Within TASK, interstitial H near the interface of amorphous Al2O3 on SnO(001) (0.0 Å into the SnO from interface 1, bonded to 1 O at charge +1, bonded to 1 Sn at charge -1) (remark: one site in one model; includes a wider rearrangement of the stack; the same calculation in HSE06 missed its lab check) is found to have a transition level above valence band of SnO (+1/-1) of 0.38 eV.